Crystal & System & Method & Largest Cl–Ge–S bond angle [°] \\
\hline
gaseous GeCl3(SMe)⁺ & doublet, cation of: trichloro(methanethiolato)germane & ωB97X-D3(BJ) & 104 \\